{"compound": "SnRh2Fe", "space_group": "I4/mmm", "method": "hybrid DFT (HSE06)", "density of states within about 0.4 eV of the Fermi level [states/eV per atom]": 0.233, "spin polarisation near the Fermi level [%]": -8.88, "largest spin moment on one atom [μB]": 3.620}
{"compound": "In6Au2AgNi3", "space_group": "R-3", "system": "+1.5% isotropic strain within the (0001) plane", "method": "DFT (r2SCAN)", "density of states within about 0.4 eV of the Fermi level [states/eV per atom]": 0.444, "energy relative to the unstrained cell [meV/atom]": 3.985, "mean in-plane stress, positive in tension [GPa]": 2.155}
{"compound": "W4Mo2C3Si3", "space_group": "P3m1", "method": "DFT-PBEsol", "density of states within about 0.4 eV of the Fermi level [states/eV per atom]": 0.448, "shear modulus (Hill average) [GPa]": 159.7, "Young's modulus (Hill average) [GPa]": 405.7, "elastic constant C11 [GPa]": 463.5, "elastic constant C12 [GPa]": 150.9, "elastic constant C13 [GPa]": 245.7}
{"compound": "Ni2LaSi2", "space_group": "I4/mmm", "method": "hybrid DFT (HSE06)", "density of states within about 0.4 eV of the Fermi level [states/eV per atom]": 0.529, "highest zone-centre vibration of the computed cell [cm⁻¹]": 326.3}
{"compound": "CdCaSi", "space_group": "Cmcm", "method": "r²SCAN+rVV10", "density of states within about 0.4 eV of the Fermi level [states/eV per atom]": 0.161}
{"compound": "Sn2MoHfS8", "space_group": "C2/m", "system": "at 2 GPa", "method": "hybrid DFT (HSE06)", "density of states within about 0.4 eV of the Fermi level [states/eV per atom]": 0.220}
{"compound": "W4Si7Ge", "space_group": "Imm2", "method": "BLYP", "density of states within about 0.4 eV of the Fermi level [states/eV per atom]": 0.144}
{"compound": "Ga3PNSb", "space_group": "Cm", "method": "mBEEF", "density of states within about 0.4 eV of the Fermi level [states/eV per atom]": 0.136}
{"compound": "CuAgSb", "space_group": "P4/nmm", "method": "DFT-PBEsol", "density of states within about 0.4 eV of the Fermi level [states/eV per atom]": 0.300}
{"compound": "SnCo", "space_group": "Cmcm", "method": "DFT (r2SCAN)", "density of states within about 0.4 eV of the Fermi level [states/eV per atom]": 1.012, "highest zone-centre vibration of the computed cell [cm⁻¹]": 246.0}
{"compound": "WRu3AlGa", "space_group": "I4/mmm", "method": "DFT-PBEsol", "density of states within about 0.4 eV of the Fermi level [states/eV per atom]": 0.558, "highest zone-centre vibration of the computed cell [cm⁻¹]": 326.1}
{"compound": "VNb6TaSe4", "space_group": "I4mm", "method": "r²SCAN+rVV10", "density of states within about 0.4 eV of the Fermi level [states/eV per atom]": 0.553}
{"compound": "Ga4Cr", "space_group": "Im-3m", "method": "HISS", "remark": "doubtful", "density of states within about 0.4 eV of the Fermi level [states/eV per atom]": 0.086}
{"compound": "PbFe2Ca3O9", "space_group": "P-3m1", "system": "with the lattice vectors of Ba3Fe2PbO9", "method": "DFT-PBEsol", "density of states within about 0.4 eV of the Fermi level [states/eV per atom]": 0.260, "spin polarisation near the Fermi level [%]": -33.77, "largest spin moment on one atom [μB]": 2.337}
{"compound": "Mo3NbTa2", "space_group": "P4/mmm", "method": "DFT (r2SCAN)", "density of states within about 0.4 eV of the Fermi level [states/eV per atom]": 0.719}
{"compound": "Ba2Cu", "space_group": "C2/m", "method": "DFT (r2SCAN)", "density of states within about 0.4 eV of the Fermi level [states/eV per atom]": 0.922}
{"compound": "HfNb2Ti3N6", "space_group": "P312", "method": "r²SCAN-L", "density of states within about 0.4 eV of the Fermi level [states/eV per atom]": 0.557}
{"compound": "PbGaHf4As6", "space_group": "I-42m", "method": "hybrid DFT (HSE06)", "density of states within about 0.4 eV of the Fermi level [states/eV per atom]": 0.320}
{"compound": "GaAuZr4", "space_group": "I422", "method": "hybrid DFT (HSE06)", "density of states within about 0.4 eV of the Fermi level [states/eV per atom]": 0.919}
{"compound": "Ti2IrAl2", "space_group": "P-1", "method": "v2-sregTM", "density of states within about 0.4 eV of the Fermi level [states/eV per atom]": 0.736}
{"compound": "AlTa2C", "space_group": "Cm", "method": "DFT-PBEsol", "density of states within about 0.4 eV of the Fermi level [states/eV per atom]": 0.305, "highest zone-centre vibration of the computed cell [cm⁻¹]": 701.6}
{"compound": "AuPt2Y2Ca", "space_group": "I4mm", "method": "MS-B86bl", "density of states within about 0.4 eV of the Fermi level [states/eV per atom]": 0.544, "energy of mixing from CaY2Au3 and CaY2Pt3 in the P4/mmm structure [meV/atom]": 5.184}
{"compound": "Ta2NbPd6Al3", "space_group": "Cmmm", "method": "DFT-PBEsol", "density of states within about 0.4 eV of the Fermi level [states/eV per atom]": 0.599, "shear modulus (Hill average) [GPa]": 80.10, "Young's modulus (Hill average) [GPa]": 211.9, "highest zone-centre vibration of the computed cell [cm⁻¹]": 332.1, "energy of mixing from NbPd2Al and TaPd2Al in the P4/mmm structure [meV/atom]": -0.821, "Poisson's ratio (Hill average)": 0.323}
{"compound": "AgPSe", "space_group": "Pnma", "method": "DFT-PBEsol", "density of states within about 0.4 eV of the Fermi level [states/eV per atom]": 0.162, "shear modulus (Hill average) [GPa]": 16.37, "Young's modulus (Hill average) [GPa]": 44.91, "Poisson's ratio (Hill average)": 0.372, "longitudinal speed of sound in a polycrystal [km/s]": 3.825, "transverse speed of sound in a polycrystal [km/s]": 1.729}